compound, symmetry, method, remark, result
monoclinic RuFeIr₃, "C2/m, #12", DFT (PBEsol), -, volume per atom 13 Å^3/atom
Pd2AgSn, C2/m, DFT (PBEsol), "doubtful: the average over energy may be far from the value at the Fermi level itself, and can even change the other way", mean density of states in a window of roughly ±0.4 eV centred on E_F 0.459 states/eV per atom